a Ga vacancy with added H near the interface of amorphous HfO2 on amorphous InGaZnO4, 1.0 Å into the amorphous InGaZnO4 from interface 1
functional: HISS
remark: one site in one model; a metastable level in HSE06; includes a wider rearrangement of the stack; an unsure charge correction; a broken-symmetry spin state; the same calculation in HSE06 missed its lab check
transition level above valence band of amorphous InGaZnO4 (+4/+3): 1.93 eV

Rh(hfac)(CO)2 adsorbed on Rh(211) precovered with 4.5 Si per nm², 1.78 nm² cell, hfac: hexafluoroacetylacetonate
functional: r²SCAN+rVV10//rev-vdW-DF2
remark: the same calculation in rev-vdW-DF2 missed its lab check on clean surfaces; the slab's lower magnetic state isn't used
adsorption energy (negative if bound): -4.34 eV